[DFT (LDA)] trigonal BaCa₂S₃ in P3̄m1: volume = 25 A^3/atom
[PBEsol+D3(BJ)] tetragonal Cu₂GaBO₄ in I4̄ (remark: doubtful: it includes the strain energy of another functional's geometry): formation energy from the elements = -1.3 eV atom⁻¹
[DFT-r2SCAN] RbTaSCl4 in C2, +2% biaxial strain in the (010) plane, other dimensions held: strain energy per atom = 1.779 meV/atom, mean in-plane stress σ∥ (positive = tensile) = 0.458 GPa
[GW (G₀W₀@PBEsol)] monoclinic CaN₂Cl₂ in C2/m, ε_biax = +2.4% in the (001) plane, all other strains zero: calculated energy gap = 9.3 eV
[GFN1-xTB (tight binding)] orthorhombic ZrMoS₄ in Pmmn (remark: doubtful: it relaxed to a cell whose proportions differ from the given one's by over 8%): volume = 19 A^3/atom
[B3PW91] rhombohedral ordered Ba₀.₈Sr₀.₂Te in R3̄m, uniaxially strained by +3.6% along [0001]: calculated energy gap = 2.7 eV
[DFT (LDA)] tetragonal ordered Zr₀.₅Ti₀.₅Au₄ in P4/m (remark: doubtful: it includes the strain energy of another functional's geometry): formation energy from the elements = -0.4 eV atom⁻¹
[vdW-DF2] tetragonal CoMn₈ in I4/mmm (remark: not the ground state; doubtful): volume = 11 A^3/atom